Calculated properties

Compound, Space group, Case, Theory, Remark, Theoretical E_gap [eV]
Ni6GaSi, P4/mmm, under uniaxial strain of +1% in the [110] direction, WC, -, 0.00
ordered Ta0.5Nb0.5As0.5P0.5, Pmm2, under uniaxial strain of +0.8% in the [010] direction, r2SCAN, -, 0.00
TaO2Br, P4_2/mmc, at a pressure of 4.5 GPa, PBE, doubtful: the gap is so narrow that the bands may be crossed or inverted, 0.12
CrMo3N4, P6_3mc, at a pressure of 5 GPa, PBEsol, -, 0.00